Computed values

r2SCAN predicts that the potassium sodium titanium telluride K2Na2TiTe4 (space group C222, No. 21) (ε_biax = -2% in the (100) plane) has an E_strained − E_unstrained of 1.578 meV/atom and an average in-plane stress (σ_xx + σ_yy)/2 (tensile > 0) of -0.320 GPa. r2SCAN predicts that half-Heusler HfPtGe (space group F-43m) (+0.8% biaxial strain in the (111) plane) has an E_strained − E_unstrained of 2.226 meV/atom and an average in-plane stress (σ_xx + σ_yy)/2 (tensile > 0) of 2.396 GPa. r2SCAN predicts that the gallium aluminum phosphide GaAlP2 (space group R-3m, No. 166) ((0001) plane strained biaxially by +3%, remaining dimensions unchanged) has an E_strained − E_unstrained of 21.47 meV/atom and an average in-plane stress (σ_xx + σ_yy)/2 (tensile > 0) of 5.270 GPa. r2SCAN predicts that α-V2O5 (space group Pmmn, No. 59) (sheared by +2.25% between the [010] and [100] axes) has an E_strained − E_unstrained of 0.936 meV/atom and a shear stress τ of 1.048 GPa. SCAN predicts that hexagonal diamond Si (ε_biax = -1% in the (11-20) plane) has an E_strained − E_unstrained of 2.974 meV/atom and an average in-plane stress (σ_xx + σ_yy)/2 (tensile > 0) of -2.386 GPa. TM predicts that AlBAs2 (space group P-4m2, No. 115) (ε_biax = -1% in the (001) plane) has an E_strained − E_unstrained of 2.016 meV/atom and an average in-plane stress (σ_xx + σ_yy)/2 (tensile > 0) of -1.821 GPa. r2SCAN gives In3AlAs2Sb2 (space group Pmm2) (+1% uniaxial strain along [010]) an E_strained − E_unstrained of 0.697 meV/atom and a longitudinal stress in uniaxial tension (+) or compression (−) of 0.738 GPa. CHGNet 0.3.0 (machine-learned potential) gives the strontium zinc cadmium fluoride SrZnCdF6 (space group P312, No. 149) (ε_biax = -1% in the (0001) plane) an E_strained − E_unstrained of 0.738 meV/atom and an average in-plane stress (σ_xx + σ_yy)/2 (tensile > 0) of -0.771 GPa. r2SCAN+rVV10 predicts that In2Ga3NAs4 (space group R3m, No. 160) (ε_biax = +3% in the (0001) plane) has an E_strained − E_unstrained of 18.82 meV/atom and an average in-plane stress (σ_xx + σ_yy)/2 (tensile > 0) of 4.350 GPa. PET-MAD-S 1.6+D3(BJ) (machine-learned potential) predicts that half-Heusler ScRhTe (ε_biax = +2.25% in the (001) plane) has an E_strained − E_unstrained of 11.44 meV/atom and an average in-plane stress (σ_xx + σ_yy)/2 (tensile > 0) of 3.933 GPa. PBEsol predicts that wolframite-type MgMoO4 (ε_biax = -3.6% in the (001) plane) has an E_strained − E_unstrained of 23.07 meV/atom and an average in-plane stress (σ_xx + σ_yy)/2 (tensile > 0) of -9.990 GPa. rVV10 predicts that CNH6F (space group R3m, No. 160) (ε_biax = +1% in the (0001) plane) has an E_strained − E_unstrained of 0.212 meV/atom and an average in-plane stress (σ_xx + σ_yy)/2 (tensile > 0) of 0.413 GPa. r2SCAN gives Cu2HgTiSSe3 (space group Cm) (+4.5% shear strain between [001] and [010]) an E_strained − E_unstrained of 2.388 meV/atom and a shear stress τ of 0.757 GPa. PBEsol predicts that Sr6S5Se (space group C2/m) (+2.25% biaxial strain in the (001) plane) has an E_strained − E_unstrained of 7.548 meV/atom and an average in-plane stress (σ_xx + σ_yy)/2 (tensile > 0) of 1.934 GPa. MACE-MPA-0 (machine-learned potential) gives TaTi2SiC4 (space group P3m1, No. 156) (under uniaxial strain of -2.4% in the [0001] direction) an E_strained − E_unstrained of 4.204 meV/atom and a longitudinal stress in uniaxial tension (+) or compression (−) of -4.123 GPa. r2SCAN predicts that Pb2Sn2S3Se (space group R-3m, No. 166) (under uniaxial strain of -1.5% in the [0001] direction) has an E_strained − E_unstrained of 0.990 meV/atom and a longitudinal stress in uniaxial tension (+) or compression (−) of -0.799 GPa. SG4 predicts that 33R-SiC (ε_biax = +3% in the (0001) plane) has an E_strained − E_unstrained of 32.50 meV/atom and an average in-plane stress (σ_xx + σ_yy)/2 (tensile > 0) of 16.04 GPa. vdW-DF3-opt1 gives SrMgS2O8 (space group R-3) (+3% biaxial strain in the (0001) plane, other dimensions held) an E_strained − E_unstrained of 9.987 meV/atom and an average in-plane stress (σ_xx + σ_yy)/2 (tensile > 0) of 4.563 GPa. PBEsol gives CdHgSTe (space group R3m, No. 160) (ε_biax = -1.2% in the (10-10) plane) an E_strained − E_unstrained of 1.455 meV/atom and an average in-plane stress (σ_xx + σ_yy)/2 (tensile > 0) of -0.722 GPa. PBEsol predicts that the indium gallium aluminum phosphide InGaAl3P5 (space group Imm2, No. 44) (ε_biax = +1% in the (001) plane) has an E_strained − E_unstrained of 1.559 meV/atom and an average in-plane stress (σ_xx + σ_yy)/2 (tensile > 0) of 1.161 GPa. rSCAN predicts that Ga2AlNP2 (space group I-4m2, No. 119) (ε_biax = -2.4% in the (001) plane) has an E_strained − E_unstrained of 11.29 meV/atom and an average in-plane stress (σ_xx + σ_yy)/2 (tensile > 0) of -4.455 GPa. rVV10 gives the hafnium tin platinum selenide HfSnPt2Se8 (space group P2/m, No. 10) (under uniaxial strain of +2.4% in the [100] direction) an E_strained − E_unstrained of 3.402 meV/atom and a longitudinal stress in uniaxial tension (+) or compression (−) of 1.852 GPa. PET-MAD-S 1.6 (machine-learned potential) gives bcc Nb (under uniaxial strain of -0.75% in the [001] direction) an E_strained − E_unstrained of 0.312 meV/atom and a longitudinal stress in uniaxial tension (+) or compression (−) of -0.653 GPa. SevenNet-0+D3(BJ) (machine-learned potential) gives antifluorite Mg2Si ((111) plane strained biaxially by +2%, remaining dimensions unchanged) an E_strained − E_unstrained of 6.992 meV/atom and an average in-plane stress (σ_xx + σ_yy)/2 (tensile > 0) of 2.526 GPa.